{"formula": "orthorhombic Hf2 Ir1 O8 W1", "sg": "Cmm2", "case": "neutral missing hafnium atom (site 2 of 2), 24-atom cell, from the pure elements", "xc": "AM05", "remark": "doubtful: it includes the strain energy of another functional's geometry", "formation enthalpy [eV]": 7.56}